Simulation summary

(010) LiCs2Sb surface (space group Cmcm), 21.8 Å thick | DFT-r2SCAN | CBM depth below vacuum: 2.04 eV
Sn3Si3N8 (space group P-6) | DFT (LDA) | calculated largest spacing between adjacent energy levels near the Fermi level: 1.463 eV | calculated E_gap (HOMO-LUMO): 1.463 eV